DFT results

Calculations on Ba3Sr3O2S4 (space group Cm) with LDA (remark: doubtful: it includes the strain energy of another functional's geometry) yield a formation energy referenced to the P-3m1 phases of Ba3OS2 and Sr3OS2 of 19.22 meV atom⁻¹.